Calculated properties

pristine p(2×2)-reconstructed Si(100) with buckled dimers, surface Si atom (bonded to 3 Si, and to Si of the adsorbate; 0.3 Å below the adsorbate-free surface's top heavy atom) beside reacted SiCl4 (split into Cl3Si (on Si) and Cl (on Si)), areal coverage of 0.85 per square nanometer
functional: r²SCAN on r²SCAN+rVV10 geometries
remark: other products may be lower
ground-state partial charge on Si from Bader analysis: 0.44 e
Si Bader charge (core-hole state, incl. hole charge): -1.46 e